Relaxed structures from a DFT study of Al in place of Hf at the 180° domain wall on (010) in polar orthorhombic (Pca21) Hf0.5Zr0.5O2

They can include metastable forms and reference structures, such as a clean host or a free molecule. Learned potentials proposed many of the starting structures, and made any amorphous part.

The defect with the wall at one place (AlHf43O176Zr44, charge -1), relaxed in r2SCAN+rVV10:
264
Lattice="5.1317 5.1459 0 -5.1317 5.1459 0 -0.1282 0.0544 54.5146" pbc="T T T"
O -3.811 6.193 0.008
O 1.321 6.193 0.008
Hf 0.086 2.507 1.187
Zr -2.442 5.214 1.212
Zr 2.69 5.213 1.212
Hf 0.086 7.653 1.187
O -0.731 0.796 2.22
O 1.832 1.883 2.18
O -0.731 5.942 2.22
O 1.832 7.029 2.18
O -0.889 3.416 2.704
O -0.889 8.562 2.704
O -3.454 4.409 2.754
O 1.677 4.409 2.754
Zr -2.581 2.73 3.821
Zr 2.551 2.73 3.821
Hf -0.017 5.012 3.837
Hf -0.017 10.158 3.837
O -1.262 1.397 4.774
O -3.843 6.348 4.769
O 1.289 6.348 4.768
O -1.262 6.543 4.774
O 1.28 3.794 5.159
O -1.267 3.948 5.156
O 3.865 3.948 5.156
O 1.28 8.94 5.159
Hf 0.009 2.422 6.133
Zr -2.556 5.314 6.142
Zr 2.575 5.314 6.142
Hf 0.009 7.568 6.133
O -0.683 0.697 7.091
O 1.87 1.936 7.066
O -0.683 5.842 7.091
O 1.87 7.082 7.066
O -0.71 3.281 7.788
O -3.286 4.497 7.814
O 1.845 4.498 7.814
O -0.71 8.427 7.788
Zr -2.576 2.741 8.793
Zr 2.555 2.741 8.793
Hf -0.012 4.988 8.799
Hf -0.012 10.134 8.798
O -1.272 1.361 9.701
O -3.854 6.371 9.698
O 1.278 6.371 9.698
O -1.272 6.507 9.7
O 1.263 3.803 10.129
O -1.286 3.928 10.127
O 3.846 3.928 10.127
O 1.263 8.949 10.129
Hf -0.006 2.41 11.08
Zr -2.573 5.313 11.092
Zr 2.559 5.314 11.091
Hf -0.007 7.557 11.08
O -0.693 0.688 12.034
O 1.862 1.934 12.007
O -0.69 5.833 12.03
O 1.862 7.08 12.008
O -0.706 3.27 12.738
O -0.705 8.416 12.738
O -3.28 4.495 12.764
O 1.849 4.494 12.761
Zr -2.575 2.729 13.745
Zr 2.555 2.731 13.745
Hf -0.013 4.984 13.746
Hf -0.013 10.132 13.749
O -1.267 1.364 14.666
O -3.855 6.357 14.656
O 1.279 6.355 14.653
O -1.271 6.505 14.657
O 1.255 3.782 15.06
O -1.29 3.937 15.068
O 3.839 3.94 15.063
O 1.257 8.927 15.062
Hf -0.019 2.429 16.047
Hf -0.018 7.56 16.039
Zr -2.585 5.296 16.055
Zr 2.538 5.295 16.056
O 1.782 1.879 16.999
O -0.786 5.88 17.044
O 1.778 7.026 17.011
O 4.327 5.903 17.061
O -0.743 8.458 17.637
O -0.742 3.301 17.672
O -3.332 4.424 17.667
O 1.793 4.441 17.665
Zr -2.529 2.678 18.7
Zr 2.594 2.682 18.691
Hf 0.025 5.05 18.712
Hf 0.036 10.181 18.666
O -3.754 6.25 19.648
O 1.385 6.262 19.709
O -1.173 6.634 19.744
O -1.211 1.462 19.83
O 1.228 3.649 19.929
O -1.341 4.112 19.915
O 3.814 4.113 19.868
O 1.24 8.793 19.966
Hf -0.115 2.617 21.125
Zr -2.756 5.149 21.145
Zr 2.523 5.177 21.133
Hf -0.126 7.754 21.126
O 1.331 1.602 22.132
O -1.624 8.673 22.134
O -1.544 3.581 22.259
O 1.045 4.164 22.302
O -1.307 6.197 22.327
O 1.267 6.703 22.277
O -4.207 4.23 22.389
O 3.901 6.143 22.484
Zr 2.457 2.543 23.522
Hf -0.08 5.21 23.573
Al 5.043 5.188 23.568
Zr 2.508 7.665 23.615
O 3.907 4.152 24.584
O 0.955 1.082 24.691
O 1.254 3.667 24.736
O -1.325 4.096 24.707
O 1.318 8.764 24.809
O 1.035 6.281 24.87
O -1.541 6.632 24.913
O 3.547 6.671 25.062
Hf -0.148 2.731 25.935
Zr -2.779 5.092 25.917
Zr 2.473 5.057 25.923
Hf -0.141 7.885 25.908
O 3.229 3.328 26.907
O -1.876 3.366 26.994
O 0.664 4.441 26.971
O 0.606 9.599 26.969
O 0.73 1.834 27.508
O -1.884 5.896 27.59
O 3.232 5.878 27.635
O 0.673 7.031 27.561
Hf -0.096 0.203 28.589
Hf -0.097 5.343 28.554
Zr -2.646 7.615 28.551
Zr 2.47 7.618 28.562
O 1.179 3.82 29.543
O 3.762 3.98 29.54
O 1.176 8.978 29.549
O -1.368 3.995 29.565
O 1.161 1.27 29.936
O -1.386 1.413 29.964
O 1.151 6.4 29.951
O -1.396 6.561 29.951
Hf -0.099 2.79 30.87
Zr -2.668 5.041 30.872
Zr 2.461 5.035 30.867
Hf -0.101 7.924 30.867
O -1.963 8.419 31.845
O -1.964 3.276 31.853
O 0.597 4.5 31.876
O 0.587 9.648 31.867
O 0.585 1.933 32.577
O -1.969 5.837 32.604
O 3.156 5.834 32.603
O 0.58 7.083 32.581
Hf -0.103 0.213 33.533
Hf -0.101 5.359 33.537
Zr -2.667 7.601 33.523
Zr 2.464 7.6 33.525
O 1.176 3.842 34.482
O -1.372 3.965 34.48
O 3.759 3.964 34.478
O 1.176 8.989 34.48
O -1.385 1.394 34.914
O -3.967 6.412 34.91
O 1.165 6.412 34.913
O -1.385 6.54 34.915
Hf -0.099 2.783 35.815
Zr -2.666 5.026 35.82
Zr 2.467 5.025 35.82
Hf -0.098 7.93 35.815
O -1.973 3.261 36.783
O 0.582 4.5 36.809
O -1.972 8.407 36.783
O 0.582 9.647 36.808
O 0.572 1.935 37.527
O 0.571 7.081 37.527
O -1.982 5.825 37.552
O 3.15 5.825 37.552
Hf -0.102 0.209 38.485
Hf -0.102 5.355 38.484
Zr -2.667 7.593 38.475
Zr 2.464 7.593 38.474
O 1.176 3.838 39.421
O -1.374 3.957 39.418
O 3.758 3.957 39.418
O 1.176 8.984 39.42
O -1.381 1.387 39.857
O -3.963 6.408 39.854
O 1.169 6.408 39.854
O -1.381 6.533 39.857
Hf -0.097 2.778 40.763
Zr -2.663 5.02 40.769
Zr 2.468 5.02 40.769
Hf -0.097 7.924 40.763
O -1.972 3.254 41.723
O 0.583 4.497 41.748
O -1.972 8.4 41.723
O 0.583 9.643 41.748
O 0.577 1.928 42.467
O -1.976 5.821 42.492
O 3.155 5.821 42.492
O 0.577 7.074 42.467
Hf -0.096 0.203 43.432
Hf -0.096 5.349 43.432
Zr -2.662 7.589 43.423
Zr 2.47 7.589 43.423
O 1.179 3.831 44.362
O -1.37 3.954 44.36
O 3.761 3.954 44.36
O 1.179 8.977 44.362
O -1.373 1.383 44.796
O -3.955 6.401 44.792
O 1.177 6.401 44.792
O -1.373 6.529 44.796
Hf -0.09 2.771 45.712
Zr -2.656 5.016 45.718
Zr 2.475 5.016 45.718
Hf -0.09 7.917 45.711
O -1.954 3.254 46.672
O -4.53 4.485 46.697
O 0.602 4.485 46.697
O -1.953 8.4 46.672
O 0.593 1.916 47.401
O -1.961 5.823 47.426
O 3.171 5.823 47.426
O 0.593 7.061 47.401
Hf -0.094 0.191 48.378
Hf -0.094 5.337 48.378
Zr -2.66 7.59 48.371
Zr 2.472 7.59 48.371
O 1.177 3.813 49.327
O -1.371 3.962 49.325
O 3.761 3.962 49.325
O 1.177 8.959 49.327
O -1.367 1.402 49.725
O -3.949 6.371 49.72
O 1.183 6.371 49.72
O -1.367 6.548 49.725
Hf -0.07 2.748 50.67
Zr -2.638 5.028 50.687
Zr 2.494 5.028 50.686
Hf -0.07 7.894 50.67
O -1.811 3.317 51.705
O -4.378 4.382 51.75
O 0.754 4.382 51.75
O -1.811 8.463 51.705
O 0.65 1.843 52.29
O -1.911 5.855 52.326
O 3.22 5.856 52.326
O 0.649 6.989 52.29
Hf -0.142 0.117 53.328
Hf -0.142 5.263 53.328
Zr -2.741 7.679 53.309
Zr 2.391 7.679 53.309
O -1.358 1.561 54.493
O 1.168 3.774 54.49
O -1.378 4.036 54.497
O 3.753 4.036 54.497
O -1.358 6.707 54.493
O 1.168 8.92 54.49

The defect with the wall at one place (AlHf43O176Zr44, charge -1), relaxed in r2SCAN+rVV10:
264
Lattice="5.1317 5.1459 0 -5.1317 5.1459 0 -0.1282 0.0544 54.5146" pbc="T T T"
O 1.248 3.721 -0.003
O -1.299 3.978 0.003
O 3.833 3.978 0.003
O -3.878 6.194 0.016
O 1.254 6.193 0.016
O 1.248 8.867 -0.003
Hf 0.03 2.497 1.189
Zr -2.502 5.217 1.211
Zr 2.63 5.217 1.211
Hf 0.03 7.643 1.189
O -0.771 0.775 2.222
O 1.79 1.893 2.185
O -0.771 5.92 2.222
O 1.79 7.039 2.185
O -0.898 3.389 2.74
O -0.898 8.535 2.74
O -3.464 4.424 2.787
O 1.668 4.424 2.787
Zr -2.616 2.725 3.829
Zr 2.515 2.725 3.829
Hf -0.053 5.007 3.845
Hf -0.053 10.153 3.845
O -1.299 1.388 4.787
O -3.881 6.348 4.782
O 1.251 6.348 4.782
O -1.299 6.534 4.787
O 1.247 3.791 5.178
O -1.3 3.941 5.175
O 3.831 3.941 5.175
O 1.247 8.937 5.178
Hf -0.024 2.416 6.139
Zr -2.59 5.31 6.147
Zr 2.542 5.31 6.147
Hf -0.024 7.562 6.139
O 1.841 1.931 7.081
O -0.712 5.836 7.106
O 4.42 5.836 7.106
O 1.841 7.077 7.08
O -0.728 3.272 7.807
O -3.305 4.494 7.832
O 1.827 4.494 7.832
O -0.728 8.418 7.807
Zr -2.596 2.736 8.8
Zr 2.536 2.736 8.8
Hf -0.031 4.982 8.806
Hf -0.031 10.128 8.806
O -1.292 1.353 9.716
O -3.874 6.367 9.712
O 1.258 6.367 9.712
O -1.293 6.499 9.716
O 1.248 3.799 10.146
O -1.301 3.921 10.144
O 3.831 3.921 10.144
O 1.248 8.945 10.146
Hf -0.021 2.403 11.087
Zr -2.588 5.31 11.097
Zr 2.544 5.31 11.098
Hf -0.021 7.549 11.087
O 1.858 1.932 12.018
O -0.695 5.823 12.042
O 4.437 5.823 12.043
O 1.858 7.078 12.017
O -0.706 3.259 12.758
O -3.282 4.494 12.785
O 1.848 4.494 12.784
O -0.706 8.405 12.758
Zr -2.587 2.731 13.753
Zr 2.546 2.731 13.752
Hf -0.022 4.975 13.756
Hf -0.021 10.12 13.758
O -1.281 1.346 14.659
O -3.864 6.363 14.658
O 1.268 6.362 14.652
O -1.282 6.493 14.657
O 1.253 3.792 15.089
O -1.294 3.913 15.088
O 3.836 3.917 15.087
O 1.254 8.939 15.091
Hf -0.015 2.401 16.038
Zr 2.546 5.303 16.047
Hf -0.015 7.541 16.042
Zr -2.575 5.304 16.051
O 1.853 1.919 16.97
O -0.685 5.812 16.986
O 4.419 5.831 17
O 1.86 7.07 16.966
O -0.703 3.253 17.707
O -3.281 4.478 17.719
O 1.845 4.481 17.72
O -0.715 8.408 17.691
Zr -2.565 2.713 18.704
Zr 2.537 2.729 18.708
Hf -0.007 4.969 18.721
Hf -0.011 10.118 18.692
O -3.863 6.344 19.606
O 1.299 6.339 19.614
O -1.267 6.501 19.594
O -1.253 1.353 19.669
O 1.251 3.775 20.035
O -1.294 3.926 20.038
O 3.842 3.936 20.011
O 1.255 8.914 19.999
Zr -2.603 5.291 20.989
Zr 2.595 5.301 21.038
Hf -0.025 7.566 20.968
Hf -0.02 2.386 21.052
O 1.838 1.944 21.893
O 1.774 7.043 21.936
O -0.82 5.913 21.989
O -0.755 0.731 22.149
O -0.794 3.328 22.627
O -3.407 4.512 22.598
O 1.718 4.504 22.611
O -0.725 8.48 22.585
Al 0.09 10.002 23.49
Zr -2.59 2.73 23.598
Zr 2.575 2.785 23.555
Hf -0.045 5.067 23.616
O 1.017 1.103 24.558
O 3.851 4.273 24.717
O 1.152 6.327 24.669
O -1.41 6.687 24.712
O 1.171 8.854 24.789
O -1.552 1.656 24.942
O 1.232 3.683 24.86
O -1.368 4.184 24.88
Zr 2.5 5.228 25.941
Zr -2.834 5.291 25.873
Hf -0.111 7.763 25.944
Hf -0.139 2.616 25.966
O 1.13 1.556 27.184
O -3.957 4.159 27.211
O -1.467 6.218 27.237
O 1.106 6.73 27.236
O -1.403 8.775 27.156
O -1.313 3.597 27.314
O 1.207 4.187 27.258
O 3.681 6.2 27.362
Zr 2.451 2.614 28.422
Hf -0.136 5.187 28.408
Hf 5.041 5.172 28.454
Zr 2.467 7.732 28.458
O 1.136 3.678 29.648
O 3.707 4.113 29.604
O 1.133 8.83 29.636
O -1.423 4.14 29.67
O 0.98 1.165 29.779
O 0.968 6.297 29.809
O -1.588 6.663 29.828
O 3.542 6.654 29.894
Hf -0.225 2.744 30.87
Zr -2.802 5.097 30.878
Zr 2.33 5.083 30.866
Hf -0.223 7.864 30.858
O -2 3.329 31.903
O 3.137 3.316 31.876
O 0.56 4.447 31.918
O 0.54 9.596 31.894
O 0.605 1.866 32.498
O -1.959 5.889 32.545
O 0.592 7.024 32.511
O 3.151 5.875 32.559
Hf -0.174 0.197 33.514
Hf -0.168 5.346 33.524
Zr -2.734 7.619 33.502
Zr 2.396 7.611 33.51
O 1.103 3.825 34.496
O -1.445 3.984 34.498
O 3.685 3.98 34.492
O 1.1 8.974 34.49
O 1.082 1.257 34.891
O 1.081 6.402 34.903
O -1.468 6.555 34.9
O 3.668 6.551 34.904
Hf -0.174 2.778 35.814
Zr -2.744 5.035 35.816
Zr 2.391 5.032 35.819
Hf -0.174 7.925 35.814
O -2.038 3.268 36.794
O 3.096 3.269 36.794
O 0.521 4.494 36.821
O 0.518 9.642 36.818
O 0.513 1.93 37.526
O 0.51 7.078 37.528
O -2.042 5.83 37.551
O 3.089 5.83 37.552
Hf -0.17 0.208 38.483
Hf -0.17 5.355 38.482
Zr -2.735 7.595 38.472
Zr 2.396 7.596 38.471
O 1.11 3.837 39.43
O -1.439 3.959 39.427
O 3.693 3.959 39.427
O 1.11 8.984 39.429
O 1.099 1.261 39.859
O 1.099 6.407 39.859
O -1.452 6.536 39.862
O 3.681 6.536 39.862
Hf -0.163 2.778 40.763
Zr -2.73 5.022 40.768
Zr 2.402 5.022 40.768
Hf -0.163 7.924 40.763
O -2.034 3.258 41.733
O 3.098 3.258 41.733
O 0.521 4.494 41.758
O 0.521 9.64 41.758
O 0.513 1.929 42.475
O -2.041 5.821 42.5
O 3.091 5.821 42.5
O 0.512 7.075 42.475
Hf -0.161 0.204 43.433
Hf -0.161 5.349 43.433
Zr -2.726 7.589 43.423
Zr 2.405 7.589 43.423
O 1.118 3.832 44.373
O -1.431 3.953 44.371
O 3.701 3.953 44.371
O 1.118 8.978 44.373
O -1.439 1.385 44.805
O -4.02 6.4 44.801
O 1.111 6.4 44.801
O -1.439 6.531 44.805
Hf -0.151 2.771 45.714
Zr -2.718 5.016 45.72
Zr 2.414 5.017 45.72
Hf -0.151 7.917 45.714
O -2.01 3.257 46.684
O 0.545 4.482 46.709
O -2.01 8.403 46.684
O 0.545 9.628 46.709
O 0.532 1.916 47.411
O -2.021 5.822 47.436
O 3.11 5.822 47.436
O 0.532 7.062 47.411
Hf -0.155 0.191 48.381
Hf -0.155 5.337 48.381
Zr -2.721 7.589 48.373
Zr 2.411 7.589 48.373
O 1.12 3.812 49.341
O -1.428 3.962 49.339
O 3.704 3.962 49.339
O 1.12 8.958 49.341
O -1.429 1.404 49.735
O -4.011 6.366 49.73
O 1.121 6.366 49.73
O -1.429 6.55 49.735
Hf -0.127 2.746 50.675
Zr -2.695 5.028 50.691
Zr 2.437 5.028 50.691
Hf -0.127 7.892 50.675
O -1.852 3.325 51.727
O -1.852 8.471 51.727
O -4.419 4.369 51.773
O 0.713 4.368 51.773
O 0.594 1.835 52.296
O -1.967 5.858 52.334
O 3.165 5.858 52.334
O 0.594 6.981 52.296
Zr 2.328 2.535 53.311
Hf -0.204 5.258 53.331
Hf 4.927 5.258 53.331
Zr 2.328 7.681 53.311
O -1.425 1.559 54.502
O -1.425 6.705 54.502

The defect with the wall at one place (AlHf43O176Zr44, charge -1), relaxed in r2SCAN+rVV10:
264
Lattice="5.1317 5.1459 0 -5.1317 5.1459 0 -0.1282 0.0544 54.5146" pbc="T T T"
O 1.249 3.726 -0.004
O -1.297 3.984 0.008
O 3.835 3.984 0.008
O -3.879 6.199 0.02
O 1.253 6.199 0.02
O 1.249 8.872 -0.004
Hf 0.028 2.506 1.191
Zr -2.5 5.226 1.213
Zr 2.631 5.226 1.213
Hf 0.028 7.652 1.191
O -0.774 0.789 2.227
O 1.79 1.906 2.187
O -0.774 5.935 2.227
O 1.789 7.051 2.187
O -0.899 3.404 2.742
O -0.899 8.55 2.742
O -3.467 4.438 2.789
O 1.665 4.438 2.789
Zr -2.618 2.74 3.83
Zr 2.513 2.74 3.83
Hf -0.054 5.022 3.848
Hf -0.054 10.168 3.848
O -1.301 1.405 4.791
O -3.883 6.365 4.786
O 1.248 6.365 4.786
O -1.301 6.551 4.791
O 1.246 3.808 5.181
O -1.302 3.959 5.179
O 3.829 3.959 5.179
O 1.246 8.954 5.181
Hf -0.027 2.436 6.143
Hf -0.027 7.582 6.143
Zr -2.593 5.328 6.151
Zr 2.539 5.328 6.151
O -0.716 0.712 7.111
O 1.838 1.951 7.086
O -0.716 5.857 7.111
O 1.838 7.097 7.086
O -0.732 3.294 7.812
O -3.309 4.516 7.837
O 1.822 4.516 7.837
O -0.732 8.44 7.812
Zr -2.601 2.759 8.804
Zr 2.53 2.759 8.804
Hf -0.036 5.005 8.811
Hf -0.036 10.151 8.811
O -1.298 1.378 9.722
O -3.88 6.392 9.719
O 1.252 6.392 9.719
O -1.298 6.524 9.722
O -1.307 3.946 10.15
O 3.825 3.946 10.15
O 1.243 3.824 10.152
O 1.243 8.97 10.152
Hf -0.028 2.429 11.094
Zr -2.594 5.336 11.102
Zr 2.538 5.336 11.103
Hf -0.028 7.575 11.093
O -0.703 0.704 12.05
O 1.851 1.959 12.024
O -0.702 5.85 12.048
O 1.852 7.105 12.023
O -0.714 3.287 12.766
O -3.291 4.523 12.791
O 1.84 4.522 12.791
O -0.713 8.433 12.766
Zr -2.596 2.762 13.758
Zr 2.535 2.76 13.759
Hf -0.031 5.004 13.764
Hf -0.03 10.15 13.765
O -1.292 1.376 14.665
O -3.875 6.393 14.663
O 1.257 6.395 14.659
O -1.292 6.522 14.664
O 1.244 3.826 15.099
O -1.305 3.943 15.096
O 3.826 3.946 15.095
O 1.245 8.971 15.1
Hf -0.024 2.432 16.047
Hf -0.025 7.573 16.047
Zr -2.587 5.335 16.059
Zr 2.539 5.338 16.051
O -0.709 0.71 16.999
O 1.857 1.96 16.964
O -0.691 5.843 16.989
O 1.855 7.107 16.969
O -0.709 3.283 17.717
O -3.291 4.515 17.737
O 1.84 4.525 17.734
O -0.722 8.439 17.704
Zr -2.593 2.748 18.717
Zr 2.523 2.771 18.709
Hf -0.023 5.007 18.725
Hf -0.035 10.145 18.708
O -3.883 6.398 19.579
O 1.265 6.39 19.614
O -1.29 6.534 19.587
O -1.285 1.369 19.65
O -1.307 3.943 20.038
O 3.823 3.947 20.043
O 1.235 8.971 20.032
O 1.24 3.831 20.052
Zr -2.592 5.349 20.946
Hf -0.024 2.406 21.026
Zr 2.564 5.326 21.037
Hf -0.044 7.602 21.014
O 1.902 1.999 21.85
O -0.723 5.875 21.908
O 1.846 7.111 21.878
O -0.636 0.687 22.023
O -0.784 3.277 22.65
O -3.281 4.555 22.634
O 1.748 4.547 22.677
O -0.663 8.512 22.706
Al -4.929 4.928 23.388
Zr -2.712 2.744 23.63
Zr 2.45 2.806 23.631
Hf -0.168 4.99 23.624
O 1.03 1.208 24.409
O 1.077 6.407 24.516
O -1.461 6.487 24.499
O 3.615 6.556 24.595
O 1.077 3.811 24.943
O 1.043 9.01 24.851
O 3.624 3.874 25.042
O -1.463 3.958 24.962
Hf -0.197 2.393 25.811
Zr -2.803 5.331 25.812
Zr 2.414 5.321 25.826
Hf -0.198 7.602 25.826
O 1.608 1.891 26.827
O -0.988 5.937 26.906
O 4.172 5.923 26.95
O 1.589 7.046 26.876
O -0.825 3.321 27.503
O -3.423 4.476 27.516
O 1.737 4.483 27.546
O -0.806 8.45 27.556
Zr -2.615 2.697 28.449
Zr 2.509 2.697 28.448
Hf -0.069 5.05 28.449
Hf -0.071 10.179 28.496
O -1.33 1.453 29.618
O -3.902 6.295 29.581
O 1.216 6.295 29.596
O -1.333 6.6 29.611
O 1.187 3.661 29.772
O -1.363 4.083 29.764
O 3.757 4.072 29.794
O 1.193 8.809 29.776
Hf -0.132 2.556 30.872
Zr -2.695 5.197 30.873
Zr 2.419 5.203 30.876
Hf -0.136 7.693 30.872
O 1.141 1.551 32.155
O -1.303 3.598 32.192
O -3.876 4.164 32.203
O 1.248 4.16 32.203
O -1.412 6.204 32.176
O 3.714 6.203 32.18
O 1.139 6.696 32.163
O -1.291 8.736 32.213
Hf -0.094 5.166 33.379
Hf 5.036 5.161 33.374
Zr -2.659 7.733 33.381
Zr 2.474 7.735 33.38
O 1.143 3.66 34.581
O -1.411 4.112 34.582
O 3.722 4.114 34.59
O 1.143 8.805 34.582
O 1.005 1.137 34.738
O 1.004 6.283 34.741
O -1.548 6.63 34.761
O 3.581 6.633 34.763
Hf -0.207 2.704 35.806
Zr -2.785 5.067 35.817
Zr 2.347 5.069 35.819
Hf -0.207 7.852 35.807
O -1.983 3.29 36.821
O 3.148 3.289 36.823
O 0.569 4.42 36.848
O 0.571 9.567 36.848
O 0.624 1.844 37.441
O 0.624 6.99 37.441
O -1.939 5.861 37.48
O 3.193 5.861 37.482
Hf -0.147 0.174 38.464
Hf -0.147 5.32 38.463
Zr -2.714 7.591 38.451
Zr 2.418 7.592 38.451
O 1.122 3.801 39.433
O -1.428 3.96 39.431
O 3.704 3.96 39.431
O 1.122 8.947 39.434
O -4.026 6.379 39.834
O 1.106 6.379 39.834
O -1.443 6.529 39.838
O 3.689 6.529 39.838
Hf -0.154 2.756 40.759
Zr -2.721 5.011 40.764
Zr 2.411 5.011 40.764
Hf -0.154 7.902 40.759
O -2.014 3.247 41.733
O -2.014 8.393 41.733
O 0.54 4.474 41.759
O 0.54 9.62 41.759
O 0.537 1.908 42.463
O -2.018 5.812 42.489
O 3.114 5.812 42.489
O 0.537 7.054 42.463
Hf -0.148 0.188 43.428
Hf -0.148 5.334 43.428
Zr -2.714 7.577 43.418
Zr 2.418 7.577 43.418
O 1.129 3.817 44.372
O -1.42 3.943 44.37
O 3.712 3.943 44.369
O 1.13 8.963 44.372
O -1.428 1.374 44.8
O -4.01 6.386 44.797
O 1.122 6.386 44.797
O -1.428 6.52 44.8
Hf -0.141 2.759 45.711
Zr -2.707 5.006 45.718
Zr 2.424 5.006 45.718
Hf -0.141 7.905 45.711
O -1.999 3.248 46.684
O 0.556 4.471 46.709
O -1.999 8.394 46.684
O 0.556 9.617 46.709
O 0.542 1.906 47.409
O -2.012 5.814 47.434
O 3.12 5.814 47.434
O 0.542 7.052 47.409
Hf -0.148 0.183 48.379
Hf -0.148 5.329 48.379
Zr -2.714 7.582 48.372
Zr 2.418 7.583 48.372
O 1.127 3.805 49.341
O -1.422 3.957 49.339
O 3.71 3.957 49.339
O 1.127 8.951 49.341
O -1.423 1.399 49.734
O -4.005 6.361 49.73
O 1.126 6.361 49.73
O -1.423 6.545 49.734
Hf -0.122 2.743 50.674
Zr -2.689 5.024 50.692
Zr 2.443 5.024 50.692
Hf -0.122 7.888 50.674
O -1.847 3.323 51.728
O -1.846 8.469 51.728
O -4.414 4.365 51.775
O 0.718 4.365 51.775
O 0.598 1.832 52.296
O -1.966 5.857 52.335
O 3.166 5.857 52.335
O 0.598 6.978 52.296
Zr 2.328 2.538 53.311
Hf -0.201 5.26 53.332
Hf 4.931 5.26 53.332
Zr 2.328 7.683 53.311
O -1.424 1.565 54.502
O -1.424 6.711 54.502
